DFT results

crystal  symmetry  system  functional  result
CoPdNi4  P3m1, #156  -  DFT-LDA  magnetic moment per atom 0.73 μ_B/atom
VHf2S2Se4  C2, #5  -  HSE  theoretical VBM–CBM gap 0.00 eV
YCa2SbO6  R3, #146  -  SG4  mean electronic dielectric constant ε∞ 3.927; isotropically averaged refractive index n(λ → ∞) 1.982; optical birefringence (extraordinary minus ordinary) -0.027
CoAgTe4  P2/m, #10  pressure: 0.5 GPa  GGA-PBEsol  V/N 23.7 Å3/atom
Sn2Ge3SiN8  R3m  -0.75% uniaxial strain along [0001]  GGA-PBEsol  theoretical VBM–CBM gap 1.58 eV
CaInAuAl  Cmc2_1, #36  -  GGA-PBEsol  θD from elastic constants 286.8 K
LiGaSi  P6_3/mmc, #194  -  PET-MAD-S 1.6 (machine-learned potential)  lowest Γ-point phonon frequency excluding acoustic modes (imaginary reported as negative) -108.3 cm⁻¹
ZrMoCN  P31m, #157  -  PET-OMAD-S (machine-learned potential)  compression modulus 252 GPa